Simulation summary

At the HSE06 level, substitutional yttrium on the germanium site ($\mathrm{Y_{Ge}}$) in rutile germanium oxide in No. 136 (charge +1, spin 1, about C2v symmetry, nucleus: Y with 8 O at 2.04 to 2.85 Å, part of the defect, 2.32 Å from the atom with the most spin) (remark: the isotropic part lacks core polarization) shows a smallest-magnitude principal value of the ⁸⁹Y hyperfine tensor of 4.20 MHz, an intermediate-magnitude principal component of A(⁸⁹Y) of 4.35 MHz and an yttrium-89 principal hyperfine coupling of greatest magnitude of 4.39 MHz.
At the HSE06 level, a pair made of substitutional calcium on the aluminum site and substitutional yttrium on the aluminum site ($\mathrm{Ca_{Al}}$–$\mathrm{Y_{Al}}$) in wurtzite aluminium nitride in No. 186 (charge +1, spin 1, about Cs symmetry, nucleus: Y with 5 N at 2.13 to 2.96 Å, part of the defect, 4.67 Å from the atom with the most spin) (remark: the isotropic part lacks core polarization) shows a smallest-magnitude principal value of the ⁸⁹Y hyperfine tensor of 0.03 MHz, an intermediate-magnitude principal component of A(⁸⁹Y) of 0.18 MHz and an yttrium-89 principal hyperfine coupling of greatest magnitude of 0.22 MHz.